PBEsol gives NbSe (P-6m2) (on the lattice of NbS) a density of states within about 0.2 eV of the Fermi level of 0.532 states/eV per atom and a mean Fermi velocity of 6.010 10⁵ m/s.
r²SCAN-L gives Nb2InB2 (Cmmm) a density of states within about 0.2 eV of the Fermi level of 0.645 states/eV per atom.
r²SCAN+rVV10 predicts that CdZn2As2 (R-3m) has a density of states within about 0.2 eV of the Fermi level of 0.208 states/eV per atom.
PBEsol predicts that Ag3Al (P63/mmc) has a density of states within about 0.2 eV of the Fermi level of 0.293 states/eV per atom.
LDA gives CoNi3Ag2 (P2/m) (on the lattice of CoNi3Cu2) a density of states within about 0.2 eV of the Fermi level of 1.024 states/eV per atom, a spin polarisation near the Fermi level of -67.67 % and a largest spin moment on one atom of 1.618 μB.
PBEsol gives CaAl2SiSn (P3m1) (at the lattice parameters of SrAl2SiSn) a density of states within about 0.2 eV of the Fermi level of 0.217 states/eV per atom, a Drude plasma energy (mean over directions) of 2.645 eV, a Drude plasma energy (in the basal plane) of 3.111 eV, a Drude plasma energy (along c) of 1.279 eV, a resistivity times mean free path, ρλ (mean over directions) of 40.92 10⁻¹⁶ Ω m² and a resistivity times mean free path, ρλ (in the basal plane) of 30.66 10⁻¹⁶ Ω m².
LDA gives Ta2InC (R3m) a density of states within about 0.2 eV of the Fermi level of 0.399 states/eV per atom and a mean Fermi velocity of 4.953 10⁵ m/s.
HISS gives Sn5C3Ge2 (I-4m2) a density of states within about 0.2 eV of the Fermi level of 0.043 states/eV per atom.
r2SCAN predicts that BaIn4Bi2 (C2/m) has a density of states within about 0.2 eV of the Fermi level of 0.507 states/eV per atom, a shear modulus (Hill average) of 12.10 GPa, a Young's modulus (Hill average) of 31.91 GPa, a Poisson's ratio (Hill average) of 0.318, a longitudinal speed of sound in a polycrystal of 2.454 km/s and a transverse speed of sound in a polycrystal of 1.268 km/s.
r2SCAN gives ordered CoGa0.5Al0.5 (Fm-3m) a density of states within about 0.2 eV of the Fermi level of 0.499 states/eV per atom, a mean Fermi velocity of 2.853 10⁵ m/s, a shear modulus (Hill average) of 108.5 GPa, a Young's modulus (Hill average) of 276.0 GPa, an elastic constant C11 of 292.7 GPa and an elastic constant C12 of 156.3 GPa.
r2SCAN gives Ti3Mo5 (P4mm) (remark: doubtful) a density of states within about 0.2 eV of the Fermi level of 0.914 states/eV per atom.
HSE03 predicts that Ti3Cu2 (I4/mmm) (pressure: 2 GPa) has a density of states within about 0.2 eV of the Fermi level of 0.829 states/eV per atom.
PBEsol gives PdNiGe (P4/nmm) (under uniaxial strain of -0.5% in the [001] direction) a density of states within about 0.2 eV of the Fermi level of 0.164 states/eV per atom, a Drude plasma energy (mean over directions) of 3.396 eV, a Drude plasma energy (in the basal plane) of 3.447 eV, a Drude plasma energy (along c) of 3.291 eV, a resistivity times mean free path, ρλ (mean over directions) of 26.87 10⁻¹⁶ Ω m² and a resistivity times mean free path, ρλ (in the basal plane) of 25.40 10⁻¹⁶ Ω m².
PBEsol gives τ-MnAl (P4/mmm) (under uniaxial strain of -1% in the [100] direction) a density of states within about 0.2 eV of the Fermi level of 0.535 states/eV per atom, a mean Fermi velocity of 4.699 10⁵ m/s, a spin polarisation near the Fermi level of -37.19 %, a largest spin moment on one atom of 2.320 μB, an energy relative to the unstrained cell of 0.810 meV/atom and a uniaxial stress, positive in tension of -2.169 GPa. Experimentally, unstrained MnAl (τ, P4/mmm) has an ordered moment of 1.94 μB (for Mn).
HSE06 predicts that CuHf2Sb3 (P-4m2) has a density of states within about 0.2 eV of the Fermi level of 0.326 states/eV per atom.
optB88-vdW gives AlB2-type MgB2 (P6/mmm) a density of states within about 0.2 eV of the Fermi level of 0.235 states/eV per atom and a mean Fermi velocity of 8.141 10⁵ m/s.